Calculated properties

## K2BaMo2O8 (No. 166)
optB86b-vdW results
remark: doubtful: it includes the strain energy of another functional's geometry
energy of formation: -2.52 eV/atom

## Nb2Pb (No. 139)
r2SCAN results
volume: 19.9 Å³/atom